As2 Nb1 Si2 Ti1 [P4mm], neutral vacancy on the Si sublattice, relative to the pure elements, supercell of 24 atoms / PBEsol / E_form 2.41 eV
Zr2Co2Sn [Cmmm], (100) surface, 3.9 Å film / PBEsol / density of states within about 0.2 eV of the Fermi energy 1.015 states/eV per atom